{"compound": "Co4Hf3Zn", "space_group": "R-3m", "method": "r2SCAN+rVV10", "density of states within about 0.2 eV of the Fermi level [states/eV per atom]": 0.347, "spin polarisation near the Fermi level [%]": 54.73, "largest spin moment on one atom [μB]": 1.090}
{"compound": "CdF6Tl", "space_group": "P-1", "method": "LDA", "formation energy [eV per atom]": -1.78}